With strained cells' levels (r2SCAN, without spin-orbit coupling), we obtain for HfGeTe4 (Cmc21) (temperature: 600, bands: hse06, carriers: holes, doping: 19) a deformation potential constant for holes of 1.4 eV. Calculations on RbLuZnF6 (F-43m) with r2SCAN yield a formation enthalpy of -3.5 eV atom⁻¹. With r2SCAN, we obtain for LiSr2NF2 (Immm) a ρ_calc of 3.71 g/cm^3, an energy relative to the most stable decomposition products of 52 meV per atom and a cohesive energy per atom of 4.34 eV atom⁻¹. Calculations on Li2PtBi (F-43m) with r2SCAN+rVV10, from the optical spectrum yield an intraband plasma frequency of 5.91 eV. With HSE06, we obtain for Li4FeAs2 (Pma2) a formation enthalpy of -0.7 eV atom⁻¹. Calculations on ZrSBr (Pmmn) with r2SCAN, from the optical spectrum yield an intraband plasma frequency of 3.97 eV. With r2SCAN+rVV10, we obtain for Nb2PI2 (P-3m1) a maximum magnetic moment on an individual atom of 0.55 Bohr magnetons, a spontaneous magnetization of 0.00 T, a modulus of the electron spin polarization P(EF) of 0.0 % and a FM stabilisation energy against the most favourable competing order of -25 meV per magnetic atom. With phonons alone in r2SCAN, at 300 K, we obtain for WAlB (Cmcm) a r2SCAN electron mean free path at room temperature of 12.8 nm. With phonons alone in r2SCAN, at 300 K, we obtain for Sc2O (I41/amd) a r2SCAN electron mean free path at room temperature of 5.2 nm. With PBEsol, we obtain for YMg2Ru2 (I4/mmm) (wavelength: 633, thickness: 10) a metric chroma (C*) of 10, a solar absorption efficiency of a flat surface of 39 %, a T_vis (daylight, 10 nm thick film) of 38 %, a hyperbolic bandwidth of 0.00 eV, a polarization contrast in reflectance at 633 nm of 22 points and a spectrally averaged (400–700 nm) volume-normalised absorption of a small nanosphere in water of 19.0 μm² per μm³. Calculations on Li3As (P63/mmc) with G0W0 with spin-orbit coupling yield a calculated VBM–CBM gap of 1.7 eV. Calculations on Hg2P2Se6 (P-1) with r2SCAN+rVV10 yield a formation enthalpy of -0.2 eV atom⁻¹. With HSE06, we obtain for Li2ZnMo2N4 (P-3m1) a calculated VBM–CBM gap of 1.2 eV. Calculations on HfZr3Sb2 (P-4m2) with r2SCAN yield a volume of 22 Å3/atom. Calculations on CaPt2Au3 (P6/mmm) with r2SCAN yield a volume of 20 Å3/atom. Calculations on Bi2Te3 (C2/m) with HSE06 yield a calculated lowest direct bandgap of 1.17 eV. In the lab, Bi2Te3 (R-3m) shows a smallest direct gap of 0.18 eV. Calculations on PdGa (Pm-3m) with r2SCAN, from the optical spectrum yield an intraband plasma frequency of 7.51 eV. Calculations on Li2Pd5Pb (P4/mmm) with r2SCAN yield a ρ_calc of 10.47 g/cm^3, an energy relative to the most stable decomposition products of 61 meV per atom, a cohesive energy per atom of 3.63 eV atom⁻¹ and a Fermi-level density of states of 0.30 per eV per atom. Calculations on YCu2O4 (I41/a) with r2SCAN+rVV10 yield a ρ_calc of 6.18 g/cm^3, an energy relative to the most stable decomposition products of -54 meV per atom and a cohesive energy per atom of 5.39 eV atom⁻¹. Calculations on Sr2SnO4 (Cmce) with r2SCAN yield a volume of 15 Å3/atom. With PBEsol, we obtain for Pd5SiBi (P4/mmm) a resistivity anisotropy ρ_max/ρ_min of 1.01, a phonon contribution to the resistivity at room temperature along the best-conducting axis of 21.74 uOhm cm, a resistivity of a square wire of width 8 nm at room temperature of 38.1 uOhm cm, a Drude transport lifetime τtr at room temperature of 13.8 fs, a DFT-PBEsol intraband plasma frequency of 4.03 eV and a ρph(77 K) from Ziman's resistivity formula of 4.24 uOhm cm. With r2SCAN+rVV10, we obtain for CrSnO2F (P4mm) a ρ_calc of 5.96 g/cm^3, an energy relative to the most stable decomposition products of 165 meV per atom and a cohesive energy per atom of 4.86 eV atom⁻¹. Calculations on Mg3AlN3 (R3m) (compare: mixture) with RPBE yield a GGA-RPBE atomic volume of 12.41 Å3/atom and a RPBE enthalpy of formation ΔHf at 0 K of -0.709 eV atom⁻¹. With r2SCAN, we obtain for TlCu4S3 (P4/mmm) a formation enthalpy of -0.3 eV atom⁻¹.